When a Ta interstitial (Ta<sub>i</sub>) in 4H-CSi (4H polytype, charge +3) is calculated with DFT-r2SCAN, the distance from Ta to each of its 4th through 5th closest C neighbors is 2.33 Å, the Ta–C stretching force constant for the 4th to 5th nearest C atoms is 4.1 eV/Å², the tantalum–silicon separation for the 2nd to 3rd closest neighbouring silicon atoms is 2.43 Å, the Ta–Si stretching force constant for the 2nd to 3rd nearest Si atoms is 12.2 eV/Å², the distance from Ta to each of its 4th through 5th closest Si neighbors is 2.50 Å and the Ta–Si stretching force constant for the 4th to 5th nearest Si atoms is 10.4 eV/Å².